Calculated properties

Formula; Symmetry; System; Method; Remark; Result
C1 Zr1; #225; dissolved Mg, rich limits set by the pure elements or spontaneous vacancies, ignoring other compounds; DFT-r2SCAN; not checked against measurements; "equilibrium interstitial diffusion activation energy Q in the Zr-rich limit, measured from its lowest-energy site 4.61 eV; equilibrium interstitial diffusion activation energy Q in the C-rich limit, measured from its lowest-energy site 5.76 eV"
complex formed between WCl₅ and GeH₃ prior to the gas-phase abstraction yielding WCl₄ and GeH₃Cl; -; triplet; ωB97X-D3(BJ); -; net unpaired spin population on the atoms from the first reactant 1.11
TiI₄ on Ti-precovered (19.0 nm⁻²) Al-terminated γ-TiAl(110); -; 1.37 nm² cell; rev-vdW-DF2; "the surface itself rearranges; the layer rearranges into a lower form than its reference; an adsorbed state may be short-lived; it may split as it lands"; "shortest Ti(adsorbate)–Ti(surface) bond length 2.59 Å; closest I(ads)–Ti(surf) contact 2.88 Å; longest titanium-iodine bond length in the adsorbate 3.07 Å"
amorphous mixed oxide of indium, gallium and zinc in the atomic proportions 5:1:6; -; Zn atom (bonded to 4 O at 1.90 to 2.06 Å), defect-free, quenched sample 5; HSE06 on r2SCAN geometries; "such values missed their lab check; a learned potential made the glass"; ⁶⁷Zn quadrupolar coupling constant C_Q 19.7 MHz
quartz (SiO₂); #154; Li interstitial defect adjacent to Mg on the Si site, net spin 2 μB at charge +1 and 1 μB at charge 0; HSE06 + one-dimensional multiphonon theory; "the spin is unsure; the carrier changes its orbital on the way; from an extrapolated curve; such values missed their lab check badly, and real capture can be far faster"; "direct multiphonon hole capture cross-section at 300 K, charge state 0 9.3e-15 cm²; direct multiphonon hole capture cross-section at 150 K, charge state 0 1.4e-14 cm²; direct multiphonon hole capture cross-section at 450 K, charge state 0 7e-15 cm²; direct multiphonon hole capture coefficient at 300 K for the defect in charge state 0 5.3e-08 cm³/s; activation energy of the hole capture cross section near 300 K for charge state 0 -0.02 eV"
t-HfO₂ (space group P42/nmc) with 1.56% of the anion sites occupied by S; -; stress-free, Hf32O63S cell; HSE06 on r2SCAN+rVV10 geometries; "not checked against measurements; the tetragonal cell is distorted, and is tetragonal only on average"; calculated E_gap (counting any defect levels) 5.2 eV
m-ZrO₂; -; Cr on the Zr site, charge +1, spin 1/2, about C1 symmetry, nucleus: O with 1 Cr at 1.78 Å and 2 Zr at 2.16 to 2.21 Å, 1.78 Å from the atom with the most spin; DFT-HSE06; -; "oxygen-17 hyperfine interaction tensor eigenvalue closest to zero 10.5 MHz; intermediate-magnitude principal value of the ¹⁷O hyperfine tensor 19.5 MHz; ¹⁷O HFC principal value A_ii (greatest in magnitude) -20.7 MHz; A_iso^core(¹⁷O) 1.28 MHz"
amorphous ternary oxide containing indium and gallium in a mole ratio of 1 to 5; -; "O atom (bonded to 2 In and 2 Ga; 3.92 Å from the defect) at interstitial H (charge -1; as H on metal; nearest metals Ga at 1.6 Å, Ga at 1.9 Å, Ga at 2.6 Å, Ga at 2.9 Å and Ga at 3.0 Å)"; LAK on r2SCAN geometries; "such values missed their lab check; a learned potential made the glass; usually not the lowest form at this charge; the sign means little, as η is near 1"; oxygen-17 quadrupolar coupling C_Q -2.59 MHz
clean (0001) face of α-phase Al₂O₃; -; "band of the symmetric Si-C stretch of CH3 bonded to Si (mixed with the Al-O stretch of O bonded to three Al and Si; one mode per cell) at the reacting site after the step SiMe3Cl → SiMe3* + Cl*, 1.4 nm² cell"; r2SCAN+rVV10; "not checked against measurements; other bonds also changed, which the equation doesn't show; the product may have lower forms; less sure, as it couples to atoms that were held"; per-cell infrared absorption intensity for light polarized normal to the surface 4.0 km/mol
AlHCl₂* → AlCl₂* + H* on θ-CuAl₂(101) (Al/Cu-terminated); -; -; harmonic transition-state theory on rev-vdW-DF2; this method missed its lab check on barriers; "log₁₀ of the forward rate constant k_f (s⁻¹) at 200 °C 11.8; log₁₀ of the forward rate constant k_f (s⁻¹) at 300 °C 12.2; log₁₀ of the forward rate constant k_f (s⁻¹) at 400 °C 12.4; log10 of the reverse rate constant in s⁻¹ at 300 °C, per site at unit coverages 10.3; log10 of the probability of reaction per surface impingement from the gas at 300 °C 0.0"
Si at the Σ5 (310)[001] symmetric tilt boundary in body-centred cubic W; -; interstitial, 1.26 solute atoms per nm²; r2SCAN + Landauer transport; "this method missed its lab check on pure metals' clean boundaries; may not be converged"; "solute-induced increase in specific grain boundary resistance 0 fΩ m²; RA 1.14 fΩ m²; average probability of electron reflection 49.7 %; conductance per area from the Landauer formula 0.4376 ×10¹⁵ S/m²"
interstitial H in a non-crystalline In-Sn-Zn mixed oxide (In:Sn:Zn = 4:1:1 by moles of metal); -; mean over sites; HISS; "a learned potential made the glass; leaves out levels buried in the valence band, so may be too shallow"; occupied Kohn-Sham level of H relative to the CBM, charge state -1 -2.20 eV
gas-phase protolysis Ti(N(CH3)2)2Cl2 + HI → Ti(N(CH3)2)Cl2I + HN(CH3)2; -; -; transition-state theory with Eckart tunneling on PBE0-D3(BJ)//ωB97X-D3(BJ); "the same calculation in ωB97M-V missed its lab check on rates; overstated, as the saddle lies below the reactants"; "log10 k_HPL at 100 °C (k in cm³/molecule/s) -10.5; log10 k_HPL at 200 °C (k in cm³/molecule/s) -11.1; log10 k_HPL at 300 °C (k in cm³/molecule/s) -11.5; log10 k_HPL at 400 °C (k in cm³/molecule/s) -11.8"
Pt; #225; Hf on Pt's site at the 1/2⟨110⟩ edge dislocation, Burgers vector 1/2⟨110⟩, line along ⟨112⟩, glide plane (111), one defect per 9.6 Å of line; DFT-PBEsol; the same calculation in r2SCAN missed its lab check in other metals; binding energy to the dislocation (positive = attractive) 0.37 eV
CH₃OH* decomposition to CH₂OH* and H* on the (111) face of iridium carrying 1.9 acetylacetonate groups per square nanometer; -; 1.61 nm² cell, acac: acetylacetonate; RPBE//rev-vdW-DF2; the clean surface's cell may differ in width; transition-state destabilisation relative to the clean surface, both energies referenced to the gas (positive = less stable) -0.02 eV
Ni(111) at zero adsorbate coverage; -; etch step CH3Cl(g) → CH3 (on 3 Ni) + Cl (on 3 Ni) (CH3Cl breaking its C-Cl bond), 0.83 nm² cell; rev-vdW-DF2//r2SCAN+rVV10; not checked against measurements; "intrinsic activation energy (relative to the adsorbed reactant) 0.51 eV; transition state energy with respect to the separated reactants 0.05 eV; reverse barrier 1.91 eV; largest cumulative energy rise between any state and a later one on the reaction pathway 0.51 eV"